1. Si in Fd-3m, in compression along [111], other stresses relaxed: r2SCAN transverse strain (along [1-10], at 12% compressive strain) 2.5 %, transverse strain (along [1-10], at 14% compressive strain) 2.9 %, transverse strain (along [1-10], at 16% compressive strain) 3.4 %, transverse strain (along [1-10], at 18% compressive strain) 3.8 %, transverse strain (along [1-10], at 19.4% compressive strain) 4.2 %, transverse strain (along [1-10], at 20% compressive strain) 4.4 %
2. indium(III) phosphide in F-43m, in tension along [110], other stresses relaxed: r2SCAN transverse strain (along [001], at 26.2% tensile strain) -19.7 %, transverse strain (along [001], at 27.5% tensile strain) -21.6 %
3. AlN in P63mc, wurtzite structure, in tension along [2-1-10], other stresses relaxed: r2SCAN transverse strain (along [0001], at 1% tensile strain) -0.2 %, transverse strain (along [0001], at 2.5% tensile strain) -0.5 %, transverse strain (along [0001], at 5% tensile strain) -1.1 %, transverse strain (along [0001], at 7.5% tensile strain) -1.7 %, transverse strain (along [0001], at 10% tensile strain) -2.4 %, transverse strain (along [0001], at 12.5% tensile strain) -3.3 %
4. ruthenium metal in P6$_{3}$/mmc, in compression along [2-1-10], other stresses relaxed: r2SCAN (remark: past the first instability in r2SCAN) transverse strain (along [0001], at 18% compressive strain) 8.0 %
5. carbon in Fd-3m, under a constant hydrostatic pressure of 4 GPa, in tension along [100], other stresses relaxed, stress and strain counted from the hydrostatic state: r2SCAN transverse strain (along [010], at 15% tensile strain) -0.4 %, transverse strain (along [010], at 17.5% tensile strain) -0.3 %, transverse strain (along [010], at 20% tensile strain) 0.0 %, transverse strain (along [010], at 22.5% tensile strain) 0.2 %, transverse strain (along [010], at 25% tensile strain) 0.5 %, transverse strain (along [010], at 27.5% tensile strain) 0.8 %